Calculated properties

Compound  System  Functional  Remark  TS Ir···C distance (bond cleavage) [Å]  Magnitude of the imaginary vibrational wavenumber at the saddle point, slab kept rigid [cm⁻¹]  Bader charge on the adsorbate in the transition state (net) [e]  ZPE correction to E_a,fwd [eV]
the reaction Ir(EtCp)(cod)* → Ir(cod)* + (EtCp)* on Ir(111) precovered with 0.6 (EtCp) per nm²  1.61 nm² cell, cod: 1,5-cyclooctadiene  rev-vdW-DF2  a lower path, on which other bonds change too, may exist; the saddle is mainly another motion than the bond's breaking  2.18  54  0.28  -0.06